First-principles data

In2AlN2As (Imm2, No. 44) by HSE06 hybrid DFT → density of states within about 0.2 eV of the Fermi level 0.017 states/eV per atom
MgCd2Te3 (Cmc21, No. 36), (110) surface, 13.5 Å thick layer by DFT (PBEsol) → calculated band gap 1.74 eV
Cu2Al (P-3m1, No. 164), (10-10) surface, 10.7 Å thick layer by r2SCAN meta-GGA → work function 4.52 eV
CaInClBr2 (Cmcm, No. 63), neutral Br vacancy, 30 atoms/cell by DFT-LDA → net spin moment of the cell 0.999 μB, largest spin moment on one atom 0.098 μB